First-principles data

At the transition-state theory on r2SCAN+rVV10 level, the reaction [C6H17N2Si]* + HfI4 → I* + [C6H17N2Si]HfI3* at a full inhibitor layer of bis(dimethylamino)dimethylsilane (bound by SiMe2(NMe2)2 → SiC6H17N2* + ½ H2; 1.9 per nm²) on pristine Ru(0001) (1.57 nm² cell, gas at 10 Pa) (remark: not checked against measurements; a higher saddle may lie on the way; an unconfirmed saddle; with estimated vibrations) shows a log10 of the prefactor of the reaction from the adsorbed state in s⁻¹ at 250 °C of 12.4 and a log10(k/s⁻¹) from the adsorbed state at 250 °C of 7.5. According to transition-state theory on r2SCAN+rVV10, the reaction Mo(C6H6)2 → Mo(C6H6)* + C6H6* at a full inhibitor layer of acetylacetone (enol) (bound by Hacac → C5H7O2* + ½ H2; 2.7 per nm²) on pristine W(110) (1.48 nm² cell, gas at 10 Pa) (remark: not checked against measurements; a structure isn't fully relaxed; from a constrained structure, not a true saddle; the inhibitors move aside, over an unknown barrier; with estimated vibrations) has a log10 of the prefactor of the reaction from the adsorbed state in s⁻¹ at 250 °C of 11.0 and a log10(k/s⁻¹) from the adsorbed state at 250 °C of -44.2. According to transition-state theory on r2SCAN+rVV10, the reaction butanal → C4H7O* + H* (as an enolate) on a-Al2O3 (7.2 OH/nm²) (1.11 nm² cell, gas at 10 Pa) (remark: this method missed its lab check on sticking probabilities; includes a surface proton's move; one patch of a glass that a learned potential made; the slab has a lower form; with estimated vibrations) has a log10 of the prefactor of the reaction from the adsorbed state in s⁻¹ at 250 °C of 11.7 and a log10(k/s⁻¹) from the adsorbed state at 250 °C of 3.1. At the transition-state theory on r2SCAN+rVV10 level, the reaction Mo(cht)(CO)3 → Mo(cht)(CO)2* + CO (Mo(cht)(CO)3 = tricarbonyl(cycloheptatriene)molybdenum) at a full inhibitor layer of acetic acid (bound by AcOH + OH* → C2H3O2* + H2O; 3.4 per nm²) on a-SiO2 (4.1 OH/nm²) (1.45 nm² cell, gas at 10 Pa) (remark: not checked against measurements; a spectator ligand has slipped on or left its metal; a structure isn't fully relaxed; from a constrained structure, not a true saddle; one patch of a glass that a learned potential made; the slab has a lower form; with estimated vibrations) shows a log10 of the prefactor of the reaction from the adsorbed state in s⁻¹ at 250 °C of 12.8 and a log10(k/s⁻¹) from the adsorbed state at 250 °C of -9.4.